* HCl on the 2×1 Si(100) surface, each dimer half NH2- and half H-terminated, with the NH2 ends all on one side of the row, coverage 0.85 per nm², intact: r2SCAN+rVV10 (remark: at best metastable, as a reacted form is lower in r2SCAN+rVV10) shortest non-bonded adsorbate H to surface H distance 1.71 Å, largest change in Cl-H bond length on adsorption 0.018 Å
* NEt3 adsorbed on diamond(100)-(2×1), with one H on each dimer atom, coverage 0.99 per nm², intact: r2SCAN+rVV10 shortest non-bonded adsorbate H to surface H distance 2.27 Å, largest change in C-H bond length on adsorption -0.014 Å, largest Δd(C-C) on adsorption 0.011 Å